| compound | case | method | remark | result |
|---|---|---|---|---|
| 2H-WTe2 | vacancy on the W sublattice | r2SCAN+rVV10 with HSE06 band edges | - | charge-state transition level (+/2+) referenced to the VBM 0.12 eV; charge-state transition level (+/2+) under the CBM 1.12 eV; charge-state transition level (0/+) referenced to the VBM 0.33 eV; charge-state transition level (0/+) under the CBM 0.91 eV; charge-state transition level (-/0) referenced to the VBM 0.74 eV; charge-state transition level (-/0) under the CBM 0.50 eV |
| β-Si3N4 | Al–Hf complex (Al_Si–Hf_Si) | HSE | some electrons of Al_Si–Hf_Si(-2) may be the host's own | charge-state transition level (2-/-) referenced to the VBM 5.23 eV; charge-state transition level (2-/-) under the CBM 0.54 eV |